Calculations on a sheet of TiSe2 (-3% biaxial strain in its plane) with vdW-DF-cx yield an electronic density of states near the Fermi level (within about 0.2 eV) of 0.325 states/eV per atom, a strain energy of 15.41 meV atom⁻¹ and a mean normal membrane stress (tension positive) of -2.477 N/m.
Calculations on hexagonal MoReS4 (P-6m2, #187) with PBE+D3(BJ) yield a formation energy from the elements of -0.70 eV per atom.